r2SCAN+rVV10 gives Mo(NMe2)4 adsorbed on β-Si3N4(0001) with 6.0 NH2 and 6.0 NH per nm² (coverage 0.67 per nm², intact) an E_def(surface) of 0.01 eV, an adsorbate deformation energy of 0.01 eV, an interaction energy of the deformed adsorbate and surface of -0.66 eV and a ΔEc,nl on adsorption (nonlocal dispersion term) of -0.48 eV. r2SCAN+rVV10 gives PhSH adsorbed on amorphous SiO2 with 4.1 Si-CH3 per nm² (associative (non-dissociative) adsorption at 0.69 nm⁻²) (remark: one small patch, and a learned potential made the glass) an E_def(surface) of 0.02 eV, an adsorbate deformation energy of 0.00 eV, an interaction energy of the deformed adsorbate and surface of -0.78 eV and a ΔEc,nl on adsorption (nonlocal dispersion term) of -0.47 eV. r2SCAN+rVV10 gives ZrCp(NMe2)3 adsorbed on hydroxylated monoclinic ZrO2(-111), with 4.5 bridging OH per nm² (associative (non-dissociative) adsorption at 0.75 nm⁻²) an E_def(surface) of 0.67 eV, an adsorbate deformation energy of 1.54 eV, an interaction energy of the deformed adsorbate and surface of -3.81 eV and a ΔEc,nl on adsorption (nonlocal dispersion term) of -0.93 eV. r2SCAN+rVV10 predicts that SF6 on the bare copper (111) surface (associative (non-dissociative) adsorption at 1.14 nm⁻²) (remark: at best metastable, as a reacted form is lower in r2SCAN+rVV10) has an E_def(surface) of 0.00 eV, an adsorbate deformation energy of 0.00 eV, an interaction energy of the deformed adsorbate and surface of -0.27 eV and a ΔEc,nl on adsorption (nonlocal dispersion term) of -0.22 eV. r2SCAN+rVV10 gives atomic O adsorbed on bare hexagonal La2O3(0001) (0.83 adsorbates per nm²) an E_def(surface) of 0.72 eV, an interaction energy of the deformed adsorbate and surface of -3.56 eV, a ΔEc,nl on adsorption (nonlocal dispersion term) of -0.08 eV, a ΔZPVE upon adsorption of 0.07 eV and a top harmonic vibrational wavenumber of the adsorbate of 924 cm^-1. r2SCAN+rVV10 predicts that Br2/Si(100)-(2×1) with OH and H on opposite ends of each dimer and every OH on the same side of the row (associative (non-dissociative) adsorption at 0.85 nm⁻²) (remark: at best metastable, as a reacted form is lower in r2SCAN+rVV10) has an E_def(surface) of 0.05 eV, an adsorbate deformation energy of 0.02 eV, an interaction energy of the deformed adsorbate and surface of -0.57 eV, a ΔEc,nl on adsorption (nonlocal dispersion term) of -0.16 eV, a ΔZPVE upon adsorption of 0.01 eV and a top harmonic vibrational wavenumber of the adsorbate of 283 cm^-1. r2SCAN+rVV10 gives atomic O adsorbed on hydroxylated bixbyite In2O3(111), with 3.4 bridging OH per nm² (coverage 0.56 per nm²) (remark: a bond of the surface opens) an E_def(surface) of 2.39 eV, an interaction energy of the deformed adsorbate and surface of -4.58 eV, a ΔEc,nl on adsorption (nonlocal dispersion term) of -0.09 eV, a ΔZPVE upon adsorption of 0.09 eV and a top harmonic vibrational wavenumber of the adsorbate of 875 cm^-1. r2SCAN+rVV10 gives MeCHO adsorbed on bare monoclinic WO3(001) (coverage 0.92 per nm², intact) an E_def(surface) of 0.23 eV, an adsorbate deformation energy of 0.05 eV, an interaction energy of the deformed adsorbate and surface of -1.59 eV and a ΔEc,nl on adsorption (nonlocal dispersion term) of -0.27 eV. r2SCAN+rVV10 gives HF on an a-Ta2O5 surface with an OH density of 4.7 nm⁻² (associative (non-dissociative) adsorption at 0.79 nm⁻²) (remark: one small patch, and a learned potential made the glass; the surface is metastable, as it has a lower form) an E_def(surface) of 0.27 eV, an adsorbate deformation energy of 0.18 eV, an interaction energy of the deformed adsorbate and surface of -1.36 eV, a ΔEc,nl on adsorption (nonlocal dispersion term) of -0.07 eV, a ΔZPVE upon adsorption of 0.06 eV and a top harmonic vibrational wavenumber of the adsorbate of 2431 cm^-1. r2SCAN+rVV10 gives thiophene adsorbed on hydroxylated α-Al2O3(0001), with 15.3 bridging OH per nm² (associative (non-dissociative) adsorption at 0.73 nm⁻²) an E_def(surface) of 0.02 eV, an adsorbate deformation energy of 0.00 eV, an interaction energy of the deformed adsorbate and surface of -0.51 eV and a ΔEc,nl on adsorption (nonlocal dispersion term) of -0.29 eV. r2SCAN+rVV10 predicts that SiCl4/a-HfO2, clean amorphous surface (associative (non-dissociative) adsorption at 0.84 nm⁻²) (remark: one small patch, and a learned potential made the glass; at best metastable, as a reacted form is lower in r2SCAN+rVV10) has an E_def(surface) of 0.60 eV, an adsorbate deformation energy of 1.99 eV, an interaction energy of the deformed adsorbate and surface of -4.17 eV, a ΔEc,nl on adsorption (nonlocal dispersion term) of -0.41 eV, a ΔZPVE upon adsorption of 0.02 eV and a top harmonic vibrational wavenumber of the adsorbate of 800 cm^-1. r2SCAN+rVV10 gives DEZ adsorbed on the clean Ta(110) surface (associative (non-dissociative) adsorption at 0.81 nm⁻²) (remark: at best metastable, as a reacted form is lower in r2SCAN+rVV10) an E_def(surface) of 0.36 eV, an adsorbate deformation energy of 1.67 eV, an interaction energy of the deformed adsorbate and surface of -4.06 eV and a ΔEc,nl on adsorption (nonlocal dispersion term) of -0.51 eV.